Computed values

Task: estimate the r2SCAN result for hexagonal Mg3 N3 Y1 (space group P6_3/mmc, no. 194).
Answer: enthalpy of formation -1.17 eV/atom

Task: estimate the r²SCAN+rVV10 result for trigonal Ga1 Se1 Si2 (space group P-3m1, no. 164).
Answer: enthalpy of formation -0.34 eV/atom